DFT results

amorphous HfO2 with 6.7 OH groups/nm², surface Hf atom (bonded to 6 O, and to N of the adsorbate; 1.5 Å below the adsorbate-free surface's top heavy atom) beside the adsorbed product of the step O-H* + Ta(NMe2)5 → O-Ta(NMe2)4* + HNMe2, θ = 0.84 nm⁻²; r2SCAN on r2SCAN+rVV10 geometries (remark: one small patch, and a learned potential made the glass; the product may have lower forms); net Bader charge of the hafnium atom in the ground state: 2.63 e; Bader charge on core-ionised Hf, counting the hole's positive charge: 2.75 e
(2×2)-O/Ru(0001) (0.25 ML, hcp hollow), Br atom (bonded to Si, and to Ru of the surface; one of 3 alike) of intact adsorbed SiBr4, θ = 0.99 nm⁻²; PBEsol ΔSCF on r2SCAN+rVV10 geometries (remark: its lab check passed, but had no case like this; at best metastable, as a reacted form is lower); Br 3d5/2 core-level binding energy relative to EF (calibrated against one experimental peak): 69.28 eV
5-atom Ir cluster adsorbed on Si(111) whose top Si atoms each carry one CH3, lowest-energy structure found, unreacted with the surface; rev-vdW-DF2 (remark: the same calculation in r2SCAN+rVV10 missed its lab check; may include a change of the surface itself; an atom lies within the surface; a much lower form counts as reacted only by a slightly stretched bond; includes the cost of raising sunken adatoms to the surface; rests on an intact structure that is metastable against reacting with the surface); Eb/n relative to isolated adatoms (positive = attractive): -1.55 eV; detachment energy of one atom to an isolated adatom: -0.81 eV
amorphous In-Ga oxide (In:Ga = 1:1), O atom (bonded to 1 In and 3 Ga; 2.91 Å from the defect) at an O vacancy holding one H (charge -1; as H on metal; the missing O was bonded to 2 In and 2 Ga; nearest metals Ga at 2.3 Å, In at 2.3 Å, Ga at 2.5 Å, In at 2.7 Å and Ga at 2.8 Å); HSE06 on r2SCAN geometries (remark: such values missed their lab check; a learned potential made the glass; it may ionize in a larger cell; metals trap two of the electrons, and in HSE06 such forms are almost never as stable as charge +1); ¹⁷O QCC (C_Q): 2.23 MHz
α-cristobalite SiO2(101) with 4.9 single silanols per nm², Ir atom (in C6H8Ir; bonded to 4 C, and to O of the surface) of the adsorbed product of the step O-H* + Ir(MeCp)(chd) → O-Ir(chd)* + MeCpH (chd = 1,3-cyclohexadiene), coverage 0.61 per nm²; HSE06 ΔSCF on r2SCAN+rVV10 geometries (remark: its lab check passed, but had no case like this; its calibration, in a metal, may not carry over; the product may have lower forms; less sure for a transition metal in a compound); Ir 4f7/2 core-level binding energy (CLBE, from the surface's pre-adsorption vacuum level, aligned to one measured peak): 66.91 eV
amorphous Ga-Zn oxide (Ga:Zn = 5:1), Ga atom (bonded to 5 O; 3.09 Å from the defect) at an O vacancy (charge 0; the missing O was bonded to 3 Ga; nearest metals Ga at 1.2 Å, Ga at 1.7 Å, Ga at 2.6 Å, Ga at 3.1 Å and Ga at 3.1 Å); r2SCAN (remark: not checked against measurements; a learned potential made the glass; includes a lasting rearrangement of the glass; with the core hole its sign may differ); initial-state gallium 1s core-electron binding energy minus its mean value in the film without defects: 0.09 eV; Ga 1s binding energy shift in the initial-state approximation, relative to the same atom without the defect: 0.09 eV
amorphous Ga2O3, O atom (bonded to 3 Ga; 3.42 Å from the defect) at interstitial H (charge +1; as a hydroxyl; nearest metals Ga at 2.4 Å, Ga at 2.7 Å, Ga at 3.1 Å, Ga at 3.3 Å and Ga at 3.3 Å); LAK on r2SCAN geometries (remark: such values missed their lab check; a learned potential made the glass); ¹⁷O QCC (C_Q): 4.89 MHz
a-In-Ga-O (cation ratio In:Ga = 1:5), Ga atom (bonded to 5 O; to 4 O without the defect; 2.48 Å from the defect) at interstitial H (charge -1; as a hydroxyl; nearest metals Ga at 2.5 Å, Ga at 2.6 Å, Ga at 2.8 Å, Ga at 3.0 Å and Ga at 3.2 Å); LAK on r2SCAN geometries (remark: such values missed their lab check; a learned potential made the glass; metals trap two of the electrons, and in HSE06 such forms are almost never as stable as charge +1; includes a lasting rearrangement of the glass; the sign means little, as η is near 1); gallium-71 quadrupolar coupling C_Q: -10.9 MHz
a-In-Ga-O (cation ratio In:Ga = 3:1), O atom (bonded to 3 In at 2.00 to 2.22 Å), pristine, quenched model 5; r2SCAN (remark: such values missed their lab check; a learned potential made the glass); ¹⁷O QCC (C_Q): 5.03 MHz; quadrupolar asymmetry: 0.38
bare hexagonal La2O3(0001), etch step COF2(g) → COF (on 1 La and 1 O) + F (on 3 La), with the surface's La-O formed (COF2 breaking its C-F bond), 1.20 nm² cell; RPBE//r2SCAN+rVV10 (remark: not checked against measurements); relative energy of the product (separated reactants = 0): -1.66 eV
hydroxylated wurtzite ZnO(0001), with 5.6 bridging OH per nm², surface O atom (bonded to 2 H and Zn; donating an H bond to O; 0.6 Å above the adsorbate-free surface's top heavy atom) beside reacted trisilylamine (split into H8NSi3 (on O and Zn) and H (on Zn)), coverage 0.92 per nm²; PBEsol ΔSCF on r2SCAN+rVV10 geometries (remark: its lab check passed, but had no case like this; the slab has an unscreened polarization field; the slab's own field lowers the top's lines by roughly 0.2 eV against the substrate's; other products may be lower); O 1s core-level binding energy (CLBE, from the surface's pre-adsorption vacuum level, aligned to one measured peak): 536.47 eV; O 1s binding energy shift relative to the substrate peak: 2.95 eV
amorphous multicomponent oxide with In, Ga and Zn cations in a mole ratio of 1:4:1, O atom (bonded to 3 Ga; to 1 In and 3 Ga without the defect; 3.03 Å from the defect) at an O vacancy (charge 0; the missing O was bonded to 3 In and 1 Ga; nearest metals Ga at 1.6 Å, In at 1.8 Å, In at 2.6 Å, In at 2.7 Å and Ga at 3.2 Å); r2SCAN (remark: not checked against measurements; a learned potential made the glass; with the core hole its sign may differ); initial-state oxygen 1s core-electron binding energy minus its mean value in the film without defects: 0.33 eV; O 1s binding energy shift in the initial-state approximation, relative to the same atom without the defect: -0.11 eV